compound & symmetry & theory & separation of the two highest valence bands in the VBM spin channel [eV] \\
\hline
RbEuPO4 & Pnma, #62 & DFT-r2SCAN & 0.00 \\
Sr11Ru10O33 & P-1, #2 & DFT-r2SCAN & 0.01 \\